Computed values

compound & space group & system & functional & remark & result \\
\hline
rhombohedral Al$_2$MgO$_6$Ti & R3, rhombohedral & uniaxial [0001] strain of -3.6% & PBEsol & - & strain energy per atom 11.34 meV per atom; axial stress under uniaxial loading (tensile positive) -10.75 GPa \\
Al$_2$MgO$_4$ spinel & Fd$\bar{3}$m, cubic & uniaxial [111] strain of +1.2% & r2SCAN & - & strain energy per atom 1.549 meV per atom; axial stress under uniaxial loading (tensile positive) 4.388 GPa \\
tetragonal CuPtW & P4/nmm, tetragonal & under biaxial strain of +2% in the (110) plane & MACE-MPA-0 (machine-learned potential) & - & strain energy per atom 7.874 meV per atom; ⟨σ$_∥$⟩ (tension positive) 4.051 GPa \\
rhombohedral CdHfO$_3$ & R$\bar{3}$, rhombohedral & under biaxial strain of +2.4% in the (10$\bar{1}$0) plane & PBEsol & - & strain energy per atom 9.013 meV per atom; ⟨σ$_∥$⟩ (tension positive) 4.486 GPa \\
tetragonal CuInO$_3$SSr$_2$ & P4/nmm, tetragonal & ε$_{biax}$ = +1.6% in the (001) plane, all other strains zero & PBEsol & - & strain energy per atom 5.866 meV per atom; ⟨σ$_∥$⟩ (tension positive) 3.551 GPa \\
monoclinic BiBr$_3$ & C2/m, monoclinic & under biaxial strain of +0.5% in the (001) plane & rVV10 & - & strain energy per atom 0.151 meV per atom; ⟨σ$_∥$⟩ (tension positive) 0.135 GPa \\
MgZn2O3 & P3m1 & +3% biaxial strain in the (0001) plane & PBEsol & - & strain energy per atom 14.90 meV per atom; ⟨σ$_∥$⟩ (tension positive) 7.160 GPa \\
rhombohedral Mg$_3$N$_2$ & R$\bar{3}$c, rhombohedral & uniaxial [0001] strain of +1% & r2SCAN & - & strain energy per atom 0.666 meV per atom; axial stress under uniaxial loading (tensile positive) 1.900 GPa \\
orthorhombic BrIOSr$_2$ & Ima2, orthorhombic & under biaxial strain of +0.75% in the (100) plane & PBEsol & - & strain energy per atom 0.490 meV per atom; ⟨σ$_∥$⟩ (tension positive) 0.352 GPa \\
tetragonal Hg$_4$MgSTe$_4$ & I$\bar{4}$m2, tetragonal & under biaxial strain of +0.75% in the (001) plane & r2SCAN+D4 & - & strain energy per atom 0.425 meV per atom; ⟨σ$_∥$⟩ (tension positive) 0.276 GPa \\
tetragonal GeHf$_2$ & I4/mcm, tetragonal & under biaxial strain of -2% in the (001) plane & r2SCAN+SOC & doubtful & strain energy per atom 15.61 meV per atom \\
tetragonal Mg$_2$SeTe$_3$Zn$_2$ & P$\bar{4}$m2, tetragonal & +2.25% shear deformation between [100] and [001] & PBEsol+D3(BJ) & - & strain energy per atom 0.782 meV per atom; shear stress τ 0.403 GPa \\